Calculated properties

| Compound | Symmetry | Case | Method | Result |
|---|---|---|---|---|
| Fe$_3$CoMnNi | P4mm, no. 99 | (001) plane strained biaxially by +1.6%, remaining dimensions unchanged | PET-OMat-S (machine-learned potential) | energy relative to the unstrained cell 7.036 meV/atom; mean in-plane stress, positive in tension 6.019 GPa |
| CsNaTlBi | R3m, no. 160 | - | MGGAC | computed smallest direct gap 1.143 eV |